Computed values

intermetallic FeGa2 in I4/mmm, No. 139 (without spin polarization) was studied in r2SCAN, where its E_f equals 0.2 eV atom⁻¹.